Relaxed structures from a DFT study of Ni on W's site beside a vacancy of Se in free-standing monolayer 2H-WSe2

They can include metastable forms and reference structures, such as a clean host or a free molecule. Learned potentials proposed many of the starting structures, and made any amorphous part.

A slab (NiSe71W35, charge +1, net moment 1 μB), relaxed in r2SCAN+rVV10:
107
Lattice="19.7951 0 0 -9.8975 17.143 0 0 0 19" pbc="T T F"
Se 3.307 1.932 7.808
Se 16.487 1.932 7.808
Se -1.663 4.783 7.798
Se 1.662 4.783 7.798
Se -6.557 13.281 7.809
Se 6.556 13.281 7.809
Se 9.897 13.302 7.823
Se -8.181 16.126 7.791
Se 8.181 16.127 7.792
Se -4.906 16.17 7.799
Se 4.906 16.17 7.8
Se 6.601 1.919 7.854
Se 9.897 1.913 7.867
Se 13.193 1.919 7.854
Se 4.954 4.774 7.865
Se 8.249 4.764 7.876
Se 11.546 4.764 7.876
Se 14.84 4.774 7.865
Se -3.304 7.619 7.862
Se 0 7.622 7.859
Se 3.303 7.619 7.862
Se 6.6 7.613 7.87
Se 9.897 7.609 7.877
Se 13.194 7.613 7.87
Se -4.942 10.457 7.862
Se -1.647 10.473 7.855
Se 1.646 10.473 7.855
Se 4.941 10.457 7.862
Se 8.244 10.454 7.858
Se 11.55 10.454 7.858
Se -3.284 13.322 7.85
Se 0 13.331 7.853
Se 3.283 13.322 7.85
Se -1.641 16.195 7.852
Se 1.64 16.195 7.852
Se -0.001 1.631 8.241
Ni 9.897 16.531 9.321
W 3.371 0.027 9.442
W 16.423 0.028 9.443
W -1.653 2.948 9.446
W 1.651 2.949 9.446
W 6.591 0 9.507
W 9.897 0.005 9.525
W 13.203 0 9.507
W 4.934 2.862 9.511
W 8.244 2.856 9.535
W 11.55 2.856 9.535
W 14.86 2.862 9.511
W -3.282 5.712 9.528
W 0 5.682 9.501
W 3.281 5.712 9.528
W 6.597 5.717 9.54
W 9.897 5.709 9.545
W 13.197 5.717 9.54
W -1.655 8.572 9.523
W 1.654 8.572 9.523
W 4.949 8.561 9.535
W 8.245 8.566 9.538
W 11.55 8.566 9.538
W 14.846 8.561 9.535
W -3.295 11.422 9.523
W 0 11.427 9.523
W 3.294 11.422 9.523
W 6.595 11.42 9.519
W 9.897 11.416 9.511
W 13.199 11.42 9.519
W -8.184 14.245 9.461
W 8.183 14.246 9.462
W -4.953 14.279 9.497
W -1.646 14.289 9.518
W 1.645 14.289 9.518
W 4.952 14.279 9.497
Se -8.299 16.26 10.994
Se 8.299 16.26 10.994
Se 3.204 1.912 11.139
Se 16.59 1.912 11.139
Se 9.897 13.362 11.129
Se 6.575 1.9 11.184
Se 9.897 1.902 11.199
Se 13.219 1.9 11.184
Se -1.615 4.742 11.195
Se 1.614 4.742 11.195
Se 4.935 4.755 11.189
Se 8.243 4.756 11.207
Se 11.551 4.756 11.207
Se 14.859 4.755 11.19
Se -3.292 7.612 11.196
Se 0 7.599 11.17
Se 3.291 7.612 11.196
Se 6.595 7.618 11.209
Se 9.897 7.617 11.207
Se 13.199 7.618 11.209
Se -4.946 10.475 11.191
Se -1.647 10.474 11.191
Se 1.646 10.474 11.192
Se 4.945 10.475 11.191
Se 8.25 10.481 11.191
Se 11.544 10.481 11.191
Se -6.591 13.334 11.179
Se -3.303 13.338 11.175
Se 0 13.336 11.186
Se 3.302 13.338 11.175
Se 6.59 13.334 11.179
Se -4.962 16.19 11.163
Se -1.658 16.195 11.182
Se 1.657 16.195 11.182
Se 4.962 16.19 11.163

A slab (NiSe71W35, charge +1, net moment 1 μB), relaxed in r2SCAN+rVV10:
107
Lattice="19.7951 0 0 -9.8975 17.143 0 0 0 19" pbc="T T F"
Se 3.308 1.935 7.808
Se 16.488 1.935 7.808
Se -1.663 4.786 7.797
Se 1.663 4.786 7.797
Se -6.556 13.284 7.809
Se 3.284 13.325 7.85
Se 6.556 13.284 7.808
Se 9.897 13.305 7.824
Se -8.181 16.129 7.792
Se 8.181 16.129 7.792
Se -4.906 16.173 7.8
Se 4.906 16.173 7.799
Se 6.602 1.923 7.853
Se 9.898 1.917 7.866
Se 13.193 1.923 7.853
Se 4.955 4.778 7.865
Se 8.249 4.768 7.875
Se 11.546 4.768 7.875
Se 14.84 4.778 7.865
Se -3.304 7.622 7.862
Se 0 7.625 7.858
Se 3.304 7.622 7.862
Se 6.6 7.617 7.869
Se 9.898 7.612 7.876
Se 13.195 7.617 7.869
Se -4.941 10.46 7.862
Se -1.647 10.476 7.854
Se 1.647 10.476 7.854
Se 4.941 10.46 7.862
Se 8.244 10.457 7.857
Se 11.551 10.457 7.857
Se -3.284 13.325 7.85
Se 0 13.334 7.853
Se -1.641 16.199 7.852
Se 1.641 16.199 7.852
Se 0 1.63 8.245
Ni 9.898 16.532 9.321
W 3.371 0.031 9.443
W 16.424 0.031 9.443
W -1.653 2.952 9.446
W 1.653 2.951 9.446
W 6.591 0.003 9.506
W 9.898 0.009 9.524
W 13.204 0.003 9.506
W 4.935 2.866 9.511
W 8.244 2.859 9.534
W 11.551 2.859 9.534
W 14.86 2.866 9.511
W -3.281 5.715 9.528
W 0 5.685 9.501
W 3.282 5.715 9.528
W 6.597 5.721 9.539
W 9.898 5.713 9.544
W 13.198 5.721 9.539
W -1.654 8.575 9.522
W 1.654 8.575 9.522
W 4.949 8.565 9.535
W 8.245 8.569 9.537
W 11.55 8.569 9.538
W 14.846 8.565 9.535
W -6.596 11.423 9.519
W -3.294 11.426 9.522
W 0 11.43 9.522
W 3.294 11.426 9.522
W 6.596 11.423 9.519
W 9.898 11.42 9.51
W -8.183 14.248 9.462
W 8.183 14.248 9.462
W -4.953 14.282 9.496
W -1.646 14.293 9.517
W 1.646 14.292 9.517
W 4.953 14.282 9.496
Se -8.299 16.263 10.995
Se 8.299 16.263 10.995
Se 3.206 1.915 11.139
Se 16.59 1.915 11.139
Se 9.897 13.364 11.129
Se 6.576 1.904 11.184
Se 9.898 1.905 11.199
Se 13.219 1.904 11.184
Se -1.615 4.745 11.194
Se 1.615 4.745 11.194
Se 4.935 4.759 11.189
Se 8.243 4.759 11.206
Se 11.552 4.759 11.206
Se 14.86 4.759 11.189
Se -3.291 7.615 11.196
Se 0 7.602 11.169
Se 3.291 7.615 11.196
Se 6.595 7.621 11.208
Se 9.898 7.62 11.206
Se 13.2 7.621 11.208
Se -4.945 10.478 11.191
Se -1.647 10.477 11.191
Se 1.647 10.477 11.191
Se 4.945 10.478 11.191
Se 8.251 10.484 11.19
Se 11.544 10.484 11.19
Se -6.59 13.337 11.179
Se -3.302 13.342 11.175
Se 0 13.339 11.186
Se 3.302 13.342 11.175
Se 6.59 13.337 11.179
Se -4.962 16.194 11.163
Se -1.658 16.199 11.182
Se 1.658 16.199 11.182
Se 4.962 16.194 11.163

A slab (NiSe71W35, charge +1, net moment 3 μB), relaxed in r2SCAN+rVV10:
107
Lattice="19.7951 0 0 -9.8975 17.143 0 0 0 19" pbc="T T F"
Se 3.279 1.917 7.825
Se 16.516 1.917 7.825
Se -1.664 4.826 7.776
Se 1.663 4.826 7.776
Se 8.24 10.444 7.85
Se 11.554 10.444 7.85
Se -6.564 13.282 7.808
Se -3.288 13.328 7.849
Se 0 13.343 7.849
Se 3.287 13.328 7.849
Se 6.563 13.282 7.808
Se 9.897 13.271 7.81
Se -8.204 16.118 7.798
Se 8.203 16.118 7.798
Se -4.917 16.169 7.801
Se 4.916 16.169 7.801
Se 6.586 1.923 7.859
Se 9.897 1.914 7.861
Se 13.208 1.923 7.859
Se 4.944 4.775 7.861
Se 8.246 4.76 7.871
Se 11.548 4.76 7.871
Se 14.85 4.775 7.861
Se -3.307 7.638 7.855
Se 0 7.643 7.861
Se 3.306 7.638 7.855
Se 6.597 7.61 7.862
Se 9.897 7.603 7.865
Se 13.197 7.61 7.862
Se -4.941 10.464 7.851
Se -1.647 10.487 7.851
Se 1.646 10.487 7.851
Se 4.94 10.464 7.851
Se -1.647 16.203 7.856
Se 1.647 16.203 7.856
Se 0 1.68 8.389
Ni 9.897 16.498 9.347
W 6.577 0.003 9.509
W 9.897 0.014 9.524
W 13.217 0.003 9.509
W 4.919 2.868 9.516
W 8.243 2.853 9.531
W 11.551 2.853 9.532
W 14.875 2.868 9.516
W -1.682 3.046 9.469
W 1.681 3.046 9.469
W -3.284 5.734 9.523
W 0 5.706 9.506
W 3.283 5.734 9.523
W 6.591 5.714 9.533
W 9.897 5.708 9.537
W 13.203 5.714 9.533
W -1.657 8.589 9.52
W 1.656 8.589 9.52
W 4.951 8.573 9.527
W 8.246 8.556 9.528
W 11.549 8.556 9.528
W 14.843 8.573 9.527
W -6.591 11.414 9.512
W -3.298 11.427 9.518
W 0 11.441 9.52
W 3.298 11.427 9.518
W 6.59 11.414 9.512
W 9.897 11.399 9.504
W 8.211 14.207 9.462
W 11.583 14.207 9.462
W -4.957 14.282 9.497
W -1.648 14.293 9.516
W 1.647 14.293 9.516
W 4.956 14.282 9.497
W -6.541 17.129 9.456
W 6.54 17.129 9.456
Se -8.305 16.224 11.019
Se 8.304 16.223 11.019
Se 3.195 1.889 11.136
Se 16.6 1.889 11.136
Se 9.897 13.318 11.141
Se 6.567 1.907 11.182
Se 9.897 1.905 11.199
Se 13.227 1.907 11.182
Se -1.63 4.8 11.224
Se 1.63 4.8 11.224
Se 4.931 4.764 11.188
Se 8.242 4.756 11.199
Se 11.552 4.756 11.199
Se 14.864 4.764 11.188
Se -3.298 7.635 11.192
Se 0 7.629 11.171
Se 3.298 7.635 11.192
Se 6.595 7.617 11.199
Se 9.897 7.612 11.199
Se 13.199 7.617 11.199
Se -4.947 10.479 11.189
Se -1.648 10.489 11.189
Se 1.647 10.489 11.189
Se 4.947 10.479 11.189
Se 8.247 10.468 11.181
Se 11.548 10.468 11.181
Se -6.597 13.325 11.175
Se -3.306 13.341 11.173
Se 0 13.346 11.186
Se 3.305 13.341 11.173
Se 6.596 13.325 11.175
Se -4.965 16.181 11.173
Se -1.661 16.201 11.179
Se 1.661 16.201 11.179
Se 4.964 16.181 11.173

A slab (NiSe71W35, charge +2), relaxed in HSE06:
107
Lattice="19.7233 0 0 -9.8616 17.0809 0 0 0 19" pbc="T T F"
Se 3.263 1.922 7.844
Se 16.459 1.922 7.845
Se -1.658 4.812 7.774
Se 1.658 4.812 7.773
Se -6.533 13.228 7.833
Se 6.533 13.228 7.833
Se -8.168 16.057 7.825
Se -4.891 16.109 7.818
Se 4.891 16.109 7.818
Se 8.167 16.057 7.825
Se 6.57 1.914 7.871
Se 9.862 1.909 7.886
Se 13.153 1.914 7.872
Se 8.218 4.745 7.899
Se 11.505 4.745 7.899
Se 4.937 4.756 7.876
Se 14.786 4.756 7.876
Se -3.298 7.603 7.879
Se 0 7.63 7.861
Se 3.298 7.603 7.879
Se 6.578 7.585 7.889
Se 9.862 7.577 7.899
Se 13.145 7.585 7.889
Se -4.926 10.422 7.883
Se 4.926 10.422 7.883
Se 8.214 10.409 7.882
Se 11.509 10.409 7.882
Se -1.644 10.452 7.87
Se 1.644 10.452 7.87
Se 9.861 13.241 7.851
Se -3.275 13.28 7.873
Se 0 13.292 7.872
Se 3.275 13.28 7.873
Se -1.638 16.143 7.875
Se 1.638 16.143 7.876
Se 0 1.664 8.164
W -1.57 3.023 9.426
W 1.57 3.023 9.425
Ni 9.861 16.512 9.358
W 6.555 0.004 9.524
W 9.861 0.013 9.544
W 13.168 0.004 9.525
W 4.908 2.86 9.52
W 14.815 2.86 9.521
W -3.264 5.688 9.535
W 0 5.682 9.489
W 3.264 5.688 9.534
W -1.65 8.557 9.531
W 1.65 8.557 9.531
W -3.285 11.386 9.54
W 0 11.394 9.538
W 3.285 11.386 9.541
W 6.572 11.375 9.541
W 9.862 11.365 9.535
W 13.151 11.375 9.54
W -8.156 14.177 9.489
W -4.94 14.232 9.518
W -1.64 14.242 9.536
W 1.64 14.242 9.536
W 4.939 14.232 9.518
W 8.155 14.177 9.489
W -6.517 17.074 9.462
W 6.516 17.074 9.462
W 8.21 2.842 9.552
W 11.513 2.842 9.553
W 6.565 5.696 9.556
W 9.862 5.686 9.564
W 13.158 5.696 9.557
W 4.936 8.533 9.552
W 8.215 8.529 9.559
W 11.508 8.529 9.559
W 14.787 8.533 9.552
Se -8.267 16.18 11.029
Se 8.267 16.18 11.03
Se 3.131 1.919 11.109
Se 16.592 1.919 11.11
Se 6.536 1.897 11.197
Se 9.861 1.898 11.217
Se 13.187 1.897 11.197
Se 4.905 4.736 11.201
Se 8.209 4.737 11.221
Se 11.514 4.737 11.221
Se 14.818 4.736 11.201
Se -1.589 4.752 11.207
Se 1.589 4.752 11.207
Se -3.277 7.587 11.201
Se 0 7.587 11.17
Se 3.277 7.587 11.201
Se 6.569 7.586 11.226
Se 9.862 7.583 11.226
Se 13.154 7.586 11.227
Se -4.926 10.436 11.209
Se -1.641 10.444 11.205
Se 1.641 10.444 11.205
Se 4.926 10.435 11.209
Se 8.219 10.434 11.211
Se 11.504 10.434 11.211
Se -6.562 13.277 11.201
Se -3.291 13.294 11.192
Se 0 13.294 11.203
Se 3.291 13.294 11.192
Se 6.562 13.277 11.202
Se 9.862 13.297 11.155
Se -4.947 16.135 11.184
Se -1.656 16.143 11.196
Se 1.655 16.143 11.196
Se 4.947 16.135 11.185

A slab (NiSe71W35, charge +1, net moment 1 μB), relaxed in HSE06:
107
Lattice="19.7233 0 0 -9.8616 17.0809 0 0 0 19" pbc="T T F"
Se 3.298 1.928 7.813
Se 16.426 1.928 7.813
Se -1.66 4.772 7.794
Se 1.66 4.772 7.795
Se -6.53 13.234 7.815
Se 6.53 13.233 7.815
Se 9.862 13.259 7.834
Se -8.156 16.071 7.806
Se -4.888 16.114 7.806
Se 4.887 16.113 7.805
Se 8.155 16.07 7.805
Se 6.579 1.915 7.857
Se 9.862 1.91 7.87
Se 13.145 1.915 7.857
Se 4.939 4.761 7.866
Se 8.219 4.75 7.879
Se 11.504 4.75 7.879
Se 14.784 4.761 7.866
Se -3.293 7.595 7.864
Se 0 7.602 7.856
Se 3.292 7.595 7.864
Se 6.577 7.589 7.874
Se 9.862 7.585 7.881
Se 13.146 7.59 7.874
Se -4.923 10.421 7.866
Se -1.641 10.439 7.858
Se 1.641 10.439 7.858
Se 4.922 10.421 7.866
Se 8.214 10.419 7.863
Se 11.509 10.419 7.863
Se -3.272 13.276 7.855
Se 0 13.285 7.857
Se 3.271 13.276 7.854
Se -1.634 16.139 7.855
Se 1.634 16.139 7.855
Se 0 1.637 8.199
Ni 9.861 16.483 9.335
W 3.357 0.029 9.445
W 16.366 0.028 9.445
W -1.632 2.941 9.435
W 1.633 2.94 9.436
W 6.57 0.001 9.507
W 9.862 0.008 9.525
W 13.154 0.001 9.507
W 8.214 2.848 9.534
W 11.509 2.848 9.534
W 4.918 2.859 9.51
W 14.805 2.858 9.509
W -3.271 5.693 9.525
W 0 5.669 9.493
W 3.271 5.693 9.525
W 6.573 5.699 9.539
W 9.862 5.692 9.545
W 13.151 5.699 9.539
W -1.647 8.543 9.52
W 1.647 8.543 9.52
W 4.93 8.533 9.535
W 8.215 8.538 9.539
W 11.508 8.538 9.539
W 14.793 8.533 9.535
W -6.57 11.38 9.521
W -3.282 11.383 9.523
W 0 11.388 9.522
W 3.281 11.383 9.523
W 6.569 11.38 9.521
W 9.861 11.377 9.513
W -8.147 14.195 9.467
W -4.933 14.229 9.499
W -1.639 14.24 9.518
W 1.639 14.24 9.518
W 4.933 14.229 9.498
W 8.147 14.195 9.467
Se -8.265 16.197 11
Se 8.264 16.197 11.001
Se 3.193 1.912 11.13
Se 16.53 1.911 11.129
Se 9.861 13.317 11.127
Se 6.552 1.896 11.18
Se 9.862 1.898 11.195
Se 13.172 1.896 11.18
Se -1.605 4.726 11.184
Se 1.605 4.726 11.184
Se 4.916 4.742 11.186
Se 8.213 4.742 11.203
Se 11.51 4.742 11.203
Se 14.807 4.742 11.186
Se -3.277 7.586 11.191
Se 0 7.573 11.164
Se 3.277 7.586 11.191
Se 6.571 7.593 11.205
Se 9.862 7.592 11.204
Se 13.152 7.593 11.206
Se -4.925 10.437 11.189
Se -1.64 10.437 11.187
Se 1.64 10.437 11.187
Se 4.925 10.437 11.189
Se 8.22 10.445 11.189
Se 11.503 10.446 11.189
Se -6.561 13.284 11.18
Se -3.289 13.292 11.173
Se 0 13.29 11.183
Se 3.288 13.292 11.173
Se 6.561 13.284 11.18
Se -4.942 16.135 11.16
Se -1.651 16.139 11.179
Se 1.65 16.139 11.179
Se 4.942 16.135 11.16

A slab (NiSe71W35, charge +1, net moment 3 μB), relaxed in HSE06:
107
Lattice="19.7233 0 0 -9.8616 17.0809 0 0 0 19" pbc="T T F"
Se 3.346 1.881 7.793
Se 6.601 1.901 7.834
Se 9.862 1.897 7.828
Se 13.122 1.901 7.834
Se 16.377 1.881 7.792
Se -1.662 4.767 7.785
Se 1.662 4.767 7.785
Se 4.945 4.763 7.845
Se 8.225 4.75 7.833
Se 11.498 4.75 7.833
Se 14.778 4.763 7.845
Se -3.296 7.608 7.827
Se 3.296 7.608 7.827
Se 6.581 7.599 7.831
Se 9.862 7.596 7.834
Se 13.142 7.599 7.831
Se -4.925 10.434 7.833
Se -1.638 10.432 7.831
Se 1.638 10.432 7.831
Se 4.925 10.434 7.833
Se 8.217 10.438 7.834
Se 11.506 10.438 7.834
Se -6.541 13.258 7.812
Se -3.274 13.275 7.837
Se 0 13.278 7.832
Se 3.274 13.274 7.837
Se 6.541 13.258 7.812
Se -4.892 16.107 7.815
Se -1.635 16.129 7.833
Se 1.634 16.129 7.833
Se 4.891 16.107 7.814
Se 0 7.569 7.861
Se 9.862 13.288 7.852
Se -8.194 16.135 7.908
Se 8.194 16.135 7.908
W 3.407 0.025 9.499
W 9.861 0.003 9.497
W 16.316 0.024 9.499
Se 0 1.618 9.502
W 4.964 2.847 9.499
W 8.234 2.849 9.497
W 11.489 2.849 9.497
W 14.759 2.847 9.498
W 1.915 3.003 9.501
W 17.807 3.004 9.501
W 0 5.633 9.5
W -3.289 5.727 9.499
W 3.289 5.727 9.499
W 6.589 5.707 9.497
W 9.862 5.7 9.497
W 13.134 5.706 9.497
W -1.657 8.541 9.499
W 1.657 8.541 9.499
W 4.936 8.543 9.498
W 8.219 8.545 9.497
W 11.504 8.545 9.497
W 14.788 8.543 9.498
W -6.566 11.383 9.497
W -3.279 11.377 9.497
W 0 11.382 9.498
W 3.279 11.377 9.498
W 6.565 11.383 9.497
W 9.862 11.381 9.497
W -8.139 14.187 9.498
W -4.925 14.221 9.498
W -1.634 14.231 9.497
W 1.634 14.231 9.497
W 4.925 14.221 9.498
W 8.138 14.187 9.498
Ni 9.862 16.387 9.5
W -3.276 17.075 9.498
W 3.275 17.074 9.497
Se 0 7.57 11.137
Se 9.861 13.286 11.145
Se -8.193 16.134 11.091
Se 8.193 16.134 11.091
Se 3.348 1.881 11.207
Se 6.602 1.9 11.162
Se 9.862 1.897 11.166
Se 13.121 1.9 11.162
Se 16.375 1.88 11.207
Se -1.662 4.768 11.215
Se 1.663 4.768 11.215
Se 4.947 4.763 11.152
Se 8.226 4.75 11.161
Se 11.497 4.75 11.161
Se 14.776 4.763 11.152
Se -3.297 7.609 11.17
Se 3.297 7.609 11.17
Se 6.582 7.599 11.163
Se 9.862 7.596 11.16
Se 13.142 7.599 11.163
Se -4.925 10.434 11.162
Se -1.638 10.433 11.164
Se 1.638 10.433 11.164
Se 4.925 10.434 11.162
Se 8.217 10.438 11.16
Se 11.506 10.438 11.16
Se -6.541 13.257 11.184
Se -3.274 13.275 11.157
Se 0 13.279 11.163
Se 3.274 13.275 11.157
Se 6.54 13.257 11.184
Se -4.89 16.106 11.182
Se -1.634 16.129 11.161
Se 1.634 16.129 11.161
Se 4.89 16.106 11.182

A slab (NiSe71W35, charge +1, net moment 3 μB), relaxed in HSE06:
107
Lattice="19.7233 0 0 -9.8616 17.0809 0 0 0 19" pbc="T T F"
Se 3.271 1.899 7.839
Se 16.452 1.899 7.839
Se -1.667 4.824 7.783
Se 1.667 4.824 7.783
Se -6.543 13.233 7.833
Se 6.543 13.233 7.833
Se 9.861 13.218 7.836
Se -8.182 16.059 7.827
Se -4.897 16.105 7.819
Se 4.897 16.105 7.819
Se 8.182 16.059 7.828
Se 6.564 1.911 7.871
Se 9.861 1.904 7.876
Se 13.159 1.911 7.871
Se 8.217 4.741 7.885
Se 11.506 4.741 7.885
Se 4.929 4.756 7.872
Se 14.794 4.756 7.872
Se -3.297 7.614 7.87
Se 0 7.623 7.87
Se 3.297 7.614 7.87
Se 6.574 7.582 7.879
Se 9.862 7.574 7.883
Se 13.149 7.582 7.879
Se -4.925 10.426 7.87
Se 4.924 10.426 7.87
Se 8.211 10.405 7.872
Se 11.512 10.405 7.872
Se -1.642 10.451 7.868
Se 1.641 10.45 7.868
Se -3.277 13.278 7.867
Se 0 13.292 7.867
Se 3.277 13.278 7.867
Se -1.64 16.14 7.871
Se 1.64 16.14 7.871
Se 0 1.732 8.288
Ni 9.861 16.456 9.382
W 6.555 -0.001 9.521
W 9.861 0.01 9.536
W 13.168 0 9.521
W 8.213 2.841 9.542
W 11.51 2.84 9.542
W 4.903 2.857 9.522
W 14.82 2.857 9.522
W -1.662 3.037 9.455
W 1.662 3.037 9.455
W -3.275 5.714 9.532
W 0 5.694 9.509
W 3.275 5.714 9.531
W 6.566 5.69 9.544
W 9.862 5.685 9.549
W 13.157 5.69 9.544
W 4.934 8.54 9.541
W 8.216 8.522 9.544
W 11.507 8.522 9.544
W 14.789 8.54 9.541
W -1.65 8.557 9.531
W 1.65 8.557 9.531
W -6.565 11.37 9.53
W -3.287 11.384 9.533
W 0 11.398 9.533
W 3.286 11.384 9.533
W 6.565 11.37 9.53
W 9.861 11.354 9.524
W 8.187 14.149 9.487
W 11.536 14.148 9.487
W -4.936 14.229 9.514
W -1.641 14.239 9.53
W 1.641 14.239 9.53
W 4.936 14.229 9.514
W -6.519 17.053 9.472
W 6.519 17.053 9.472
Se -8.269 16.158 11.043
Se 8.268 16.159 11.043
Se 3.178 1.885 11.13
Se 16.545 1.885 11.13
Se 6.542 1.898 11.188
Se 9.862 1.897 11.206
Se 13.181 1.898 11.188
Se 4.911 4.743 11.194
Se 8.211 4.736 11.207
Se 11.512 4.736 11.207
Se 14.812 4.743 11.194
Se -1.623 4.782 11.217
Se 1.623 4.782 11.217
Se -3.285 7.605 11.2
Se 0 7.6 11.178
Se 3.285 7.605 11.2
Se 6.57 7.584 11.209
Se 9.862 7.58 11.21
Se 13.153 7.584 11.209
Se -4.928 10.437 11.202
Se -1.642 10.449 11.199
Se 1.641 10.449 11.199
Se 4.927 10.437 11.202
Se 8.216 10.425 11.196
Se 11.507 10.425 11.196
Se -6.569 13.272 11.19
Se -3.292 13.29 11.186
Se 0 13.296 11.197
Se 3.291 13.29 11.186
Se 6.569 13.272 11.19
Se 9.862 13.262 11.164
Se -4.942 16.122 11.185
Se -1.654 16.14 11.188
Se 1.654 16.141 11.188
Se 4.941 16.122 11.185

A slab (NiSe71W35, charge +1, net moment 1 μB), relaxed in HSE06:
107
Lattice="19.7233 0 0 -9.8616 17.0809 0 0 0 19" pbc="T T F"
Se 3.337 1.881 7.8
Se 6.597 1.901 7.836
Se 9.86 1.897 7.83
Se 13.124 1.901 7.834
Se 16.388 1.891 7.796
Se 8.223 4.749 7.834
Se 11.497 4.749 7.833
Se -1.662 4.766 7.785
Se 1.662 4.775 7.78
Se 4.942 4.764 7.846
Se 14.778 4.764 7.845
Se -3.297 7.608 7.826
Se 3.296 7.612 7.826
Se 6.58 7.597 7.833
Se 9.861 7.594 7.835
Se 13.142 7.597 7.831
Se -4.925 10.432 7.834
Se -1.638 10.432 7.831
Se 1.638 10.433 7.831
Se 4.925 10.434 7.833
Se 8.216 10.435 7.834
Se 11.507 10.435 7.834
Se -6.54 13.254 7.81
Se -3.274 13.274 7.838
Se 0 13.279 7.832
Se 3.275 13.276 7.837
Se 6.54 13.257 7.81
Se 9.861 13.281 7.848
Se -4.891 16.105 7.814
Se -1.635 16.128 7.834
Se 1.635 16.129 7.833
Se 4.894 16.11 7.813
Se -0.001 7.569 7.863
Se -8.193 16.128 7.901
Se 8.197 16.132 7.905
W 3.402 0.016 9.497
W 9.861 0.002 9.498
W 16.322 0.024 9.497
Se -0.002 1.595 9.486
W 4.958 2.847 9.5
W 8.232 2.849 9.498
W 11.49 2.849 9.498
W 14.763 2.846 9.498
W 1.9 3.022 9.501
W 17.832 2.999 9.498
W -0.001 5.628 9.499
W -3.288 5.726 9.498
W 3.289 5.734 9.5
W 6.588 5.705 9.499
W 9.86 5.698 9.498
W 13.133 5.705 9.498
W -1.659 8.543 9.498
W 1.658 8.543 9.498
W 4.935 8.544 9.498
W 8.218 8.543 9.498
W 11.504 8.542 9.497
W 14.787 8.541 9.498
W -6.566 11.38 9.497
W -3.279 11.376 9.498
W 0 11.382 9.498
W 3.279 11.378 9.497
W 6.565 11.383 9.497
W 9.861 11.377 9.496
W -8.14 14.18 9.496
W -4.926 14.22 9.497
W -1.634 14.231 9.498
W 1.635 14.232 9.497
W 4.926 14.223 9.496
W 8.14 14.183 9.495
Ni 9.864 16.377 9.494
W -3.277 17.073 9.498
W 3.277 17.076 9.497
Se -0.001 7.569 11.134
Se 9.861 13.282 11.143
Se -8.196 16.13 11.09
Se 8.2 16.132 11.086
Se 3.338 1.878 11.199
Se 6.598 1.9 11.161
Se 9.861 1.897 11.166
Se 13.123 1.901 11.161
Se 16.385 1.887 11.198
Se 8.224 4.749 11.163
Se 11.497 4.749 11.162
Se -1.661 4.765 11.211
Se 1.661 4.777 11.22
Se 4.943 4.764 11.153
Se 14.777 4.763 11.151
Se -3.297 7.608 11.17
Se 3.297 7.613 11.172
Se 6.58 7.598 11.164
Se 9.861 7.594 11.161
Se 13.141 7.597 11.164
Se -4.925 10.432 11.161
Se -1.638 10.433 11.165
Se 1.638 10.434 11.164
Se 4.925 10.436 11.161
Se 8.216 10.436 11.16
Se 11.506 10.435 11.16
Se -6.542 13.255 11.183
Se -3.274 13.274 11.157
Se 0 13.279 11.163
Se 3.275 13.277 11.157
Se 6.541 13.258 11.182
Se -4.892 16.105 11.181
Se -1.635 16.128 11.162
Se 1.635 16.129 11.161
Se 4.895 16.109 11.181

A slab (NiSe71W35, net moment 2 μB), relaxed in HSE06:
107
Lattice="19.7233 0 0 -9.8616 17.0809 0 0 0 19" pbc="T T F"
Se 3.267 1.916 7.834
Se 16.456 1.915 7.835
Se -1.66 4.814 7.78
Se 1.661 4.815 7.78
Se -6.542 13.233 7.836
Se 6.541 13.233 7.837
Se 9.861 13.219 7.84
Se -8.176 16.056 7.811
Se -4.899 16.11 7.822
Se 4.898 16.109 7.822
Se 8.176 16.056 7.814
Se 6.564 1.911 7.876
Se 9.861 1.907 7.889
Se 13.159 1.911 7.876
Se 8.216 4.741 7.898
Se 11.507 4.741 7.898
Se 4.93 4.755 7.876
Se 14.793 4.755 7.876
Se -3.294 7.609 7.872
Se 0 7.637 7.853
Se 3.295 7.61 7.872
Se 6.574 7.582 7.89
Se 9.862 7.573 7.897
Se 13.15 7.581 7.89
Se -4.924 10.424 7.878
Se 4.924 10.424 7.878
Se 8.211 10.405 7.882
Se 11.513 10.404 7.881
Se -1.643 10.455 7.869
Se 1.643 10.455 7.869
Se -3.277 13.281 7.871
Se 0 13.296 7.872
Se 3.276 13.281 7.871
Se -1.64 16.142 7.876
Se 1.639 16.142 7.876
Se 0 1.687 8.176
W -1.585 2.997 9.421
W 1.585 2.997 9.42
Ni 9.862 16.449 9.362
W 6.556 -0.001 9.524
W 9.861 0.008 9.543
W 13.166 -0.001 9.524
W 4.897 2.856 9.52
W 14.825 2.856 9.52
W -3.267 5.706 9.529
W 0.001 5.709 9.485
W 3.267 5.707 9.529
W -4.928 8.537 9.547
W 4.928 8.537 9.547
W -1.646 8.558 9.526
W 1.646 8.558 9.526
W -6.564 11.371 9.536
W -3.286 11.387 9.536
W 0 11.399 9.534
W 3.285 11.387 9.537
W 6.564 11.372 9.537
W 9.862 11.357 9.531
W -4.937 14.23 9.515
W -1.642 14.241 9.534
W 1.642 14.241 9.534
W 4.935 14.231 9.515
W 8.185 14.155 9.485
W 11.538 14.155 9.485
W -6.531 17.077 9.457
W 6.529 17.076 9.458
W 8.207 2.841 9.551
W 11.515 2.84 9.551
W 6.563 5.69 9.553
W 9.861 5.683 9.561
W 13.16 5.69 9.553
W 8.214 8.523 9.555
W 11.509 8.523 9.554
Se -8.278 16.175 11.027
Se 8.277 16.176 11.027
Se 3.14 1.905 11.112
Se 16.582 1.905 11.113
Se 6.53 1.896 11.192
Se 9.861 1.896 11.211
Se 13.192 1.896 11.192
Se 4.898 4.737 11.195
Se 8.206 4.735 11.216
Se 11.517 4.735 11.216
Se 14.825 4.737 11.195
Se -1.592 4.755 11.187
Se 1.593 4.755 11.186
Se -3.273 7.593 11.198
Se 0 7.594 11.169
Se 3.273 7.594 11.198
Se 6.564 7.584 11.217
Se 9.862 7.581 11.22
Se 13.159 7.584 11.217
Se -4.924 10.436 11.205
Se -1.641 10.446 11.197
Se 1.64 10.446 11.197
Se 4.924 10.437 11.205
Se 8.215 10.429 11.203
Se 11.509 10.429 11.203
Se -6.571 13.278 11.191
Se -3.294 13.294 11.188
Se 0 13.296 11.198
Se 3.293 13.294 11.188
Se 6.571 13.279 11.191
Se 9.862 13.273 11.162
Se -4.959 16.134 11.175
Se -1.658 16.141 11.193
Se 1.656 16.141 11.193
Se 4.956 16.134 11.176
